Simulation summary

DFT (r2SCAN) run on orthorhombic FeNbGe (Ima2, #46), no spin finished: density ρ = 8.75 g/cm3, cohesive energy per atom = 5.16 eV per atom, DOS at the Fermi level = 0.694 per eV per atom
r²SCAN, with independent particles run on tetragonal FeNb₂B₂ (P4/mbm, #127) finished: film extinction coefficient at 365 nm = 2.54, film RI at 365 nm = 3.05
r²SCAN's bands fitted to HSE06's (with spin-orbit coupling) run on orthorhombic AgLuSe₂ (P2₁2₁2₁, #19) finished: band gap used in the calculation (HSE06 with spin-orbit coupling) = 2.11 eV
r²SCAN+U run on orthorhombic CuRbO₂ (Cmcm, #63) finished: elastic shear modulus = 16 GPa, Young's modulus = 42 GPa